Simulation summary

Cs2PbCl6 (Fm-3m) (-1.2% biaxial strain in the (001) plane) was studied in HSE06, where its computed smallest direct gap equals 2.464 eV.
Within LDA, BaTe3 (P-421m) (remark: doubtful: the cells may differ in a second way, such as a distortion that only some of them made, so their differences needn't come from the stated change) is found to have a computed smallest direct gap of 0.697 eV.